{"compound": "InBi₃Ta₄O₁₆", "space_group": "No. 1", "method": "r2SCAN", "remark": "doubtful: the cell and its end members may not have kept one structure", "energy of mixing from BiTaO4 and InTaO4 in the P-1 structure [meV/atom]": 13.96}